Computed values

Ti3VC2 [R-3m, rhombohedral]
functional: r²SCAN
resistivity from phonons at 300 K (in the basal plane): 52.72 μΩ cm
resistivity from phonons at 300 K (along c): 64.35 μΩ cm
electron-phonon coupling constant λ: 0.573
electrons' mean free path at 300 K: 2.838 nm